First-principles data

When oxygen substituting for sulfur in TlCd₂AgS₄ in I-42m (1 in 16) is calculated with DD-PBE0 (remark: doubtful), the computed widest gap near the Fermi level is 0.885 eV.
When a neutral tellurium vacancy (next to 4 Zn) in Zn₄Cd₄S₅Te₃ in P3m1 (48-atom cell, from the pure elements) is calculated with HSE (remark: doubtful: it includes the strain energy of another functional's geometry), the formation energy is 3.29 eV.
We ran HSEsol on Pd₄ScLa₂Si₃ in C222 and found that its density of states within about 0.4 eV of the Fermi level is 0.484 states/eV per atom.
We ran MS-B86bl on a (001) film of Fe4Co3 (about 10 Å thick ({100} on the underlying cubic axes), with Ru for the outermost Fe) and found that its work function is 4.59 eV.
We ran optB88-vdW on the (010) surface of CoFe₄ in Fmmm (4.0 Å film) (remark: doubtful: it includes the strain energy of another functional's geometry) and found that its surface energy is 2.79 J/m².
We ran LDA on the (10-10) surface of AlIn₂As₃ in P-3m1 (10.2 Å film) and found that its density of states within about 0.2 eV of the Fermi level is 0.408 states/eV per atom.
We ran r²SCAN on the (11-20) surface of Bi₃In₄Au₃ in P3m1 (6.7 Å film) and found that its mean distance to the nearest neighbour is 2.786 Å, its distance between the film's outermost nuclei is 5.281 Å and its shortest distance between two atoms is 2.649 Å.
We ran PET-OMAD-S (machine-learned potential) on zinc substituting for arsenic (next to 6 Zr) in Zr₃HfSb₂As₂ in P3m1 (1 in 8) and found that its substitution energy is 2.28 eV.
When InScSe₂ in R-3m is calculated with r²SCAN (remark: doubtful), the electron effective mass is 0.74 electron masses.
We ran HSE on the (101) surface of HfPt2 in I4/mmm (12.7 Å film) and found that its work function is 4.66 eV.
When a slab model of the (100) surface of Ga₃Pd (about 8 Å thick) is calculated with r²SCAN (remark: doubtful), the density of states within about 0.2 eV of the Fermi level is 0.279 states/eV per atom.
When BiSb₃Se₆ in P2₁/m is calculated with MACE-MPA-0 (machine-learned potential), the shear modulus (Hill average) is 8.14 GPa, the Young's modulus (Hill average) is 21.05 GPa, the Poisson's ratio (Hill average) is 0.293, the longitudinal speed of sound in a polycrystal is 2.212 km/s, the transverse speed of sound in a polycrystal is 1.198 km/s and the elastic Debye temperature is 127.1 K.
When AgRbH₂Br₄ in I222 is calculated with HLE16, the mean electronic relative permittivity is 2.429 and the long-wavelength refractive index (mean over directions) is 1.558.
We ran r²SCAN on the (101) surface of ordered Ba₁.₅Ca₀.₅Mg in P4/mmm (8.2 Å film) and found that its work function is 2.56 eV.
We ran GGA-PBEsol on MgBeSi2P4 in I-4 and found that its elastic constant C44 is 59.21 GPa, its highest zone-centre vibration of the computed cell is 524.2 cm⁻¹, its Poisson's ratio (Hill average) is 0.274, its longitudinal speed of sound in a polycrystal is 7.866 km/s, its transverse speed of sound in a polycrystal is 4.388 km/s and its elastic Debye temperature is 548.5 K.
When a slab model of the (10-10) surface of SnTi₂ (about 8 Å thick, with Pb for the outermost Sn) is calculated with WC, the density of states within about 0.2 eV of the Fermi level is 1.174 states/eV per atom.
When the (100) surface of MoTiNb₂C₄ in I-4m2 (4.4 Å film) is calculated with GGA-PBEsol (remark: doubtful), the work function is 3.58 eV.
When Au substituting for Ag in KAgF6 in R-3m (1 in 4) is calculated with PBEsol+D3(BJ), the computed widest gap near the Fermi level is 1.101 eV and the computed gap between filled and empty levels is 1.101 eV.
We ran BEEF-vdW on Pd₁₀IrZn₅ in Immm and found that its computed band gap is 0.00 eV.
When AlRh₂Ti in I4/mmm is calculated with HISS, the computed band gap is 0.00 eV.
When the (110) surface of Al₂Co₅Ti₃ in P4/mmm (8.2 Å film) is calculated with GGA-PBEsol, the mean distance to the nearest neighbour is 2.425 Å, the distance between the film's outermost nuclei is 6.388 Å and the shortest distance between two atoms is 2.326 Å.
We ran r²SCAN on SnZn₆Sc₆Si₂ in C2/m and found that its formation energy is -0.46 eV per atom.
When a neutral arsenic vacancy (site 1 of 3) in Al₅GaAs₄Sb₂ in P2 (24-atom cell) is calculated with HSE, the computed widest gap near the Fermi level is 0.260 eV and the computed gap between filled and empty levels is 0.000 eV.
We ran MS-PBEl on Zn₂NbHf in P4/mmm and found that its density of states within about 0.4 eV of the Fermi level is 0.612 states/eV per atom.
We ran r²SCAN on SrPt2As2 in P21/c and found that its volume is 20.1 Å³ per atom.
When a neutral magnesium vacancy in AlAgAu₄Mg₂ in R-3m (32-atom cell) is calculated with r²SCAN+SOC, the density of states within about 0.4 eV of the Fermi level is 0.246 states/eV per atom.
When OsLiF₆ in R-3 is calculated with r²SCAN, the largest spin moment on one atom is 1.676 μB.
When the (010) surface of ZnHg₂SeTe₂ in Cm (4.4 Å film) is calculated with HSE03, the computed smallest direct gap is 2.104 eV.
We ran HSE on magnesium substituting for zinc (next to 4 Se) in Zn₃HgSe₂Te₂ in P3m1 (1 in 12) and found that its computed widest gap near the Fermi level is 0.616 eV and its computed gap between filled and empty levels is 0.616 eV.
When the (10-10) surface of Al₃Zn₂NiY₃ in P-62m (18.0 Å film) is calculated with vdW-DF3-opt2 (remark: doubtful: it includes the strain energy of another functional's geometry), the surface energy is 1.47 J/m².
When the (100) surface of Ca2ZrO4 in Pbam (11.4 Å film) is calculated with r²SCAN, the surface energy is 1.49 J/m².
When the (110) surface of InFeHf₂ in P4/mmm (4.3 Å film) is calculated with mBEEF, the work function is 4.10 eV.